{"formula": "Ge dangling bond with three Ge back-bonds in the near-interface region of Ge(001) covered by GeO2, model 2", "case": "located in Ge, interface 1 at a distance of 2.3 Å", "xc": "DFT-HSE06", "remark": "one site in one model; one charge is only metastable; this method failed its lab check on Si and SiC", "vertical charge transition level above the Ge VBM (charge +1 → 0) [eV]": 0.11, "lattice relaxation energy following the vertical +1 → 0 transition [eV]": 0.34, "mass-weighted atomic displacement on charge capture or emission, ΔQ (+1/0) [amu^½ Å]": 5.1}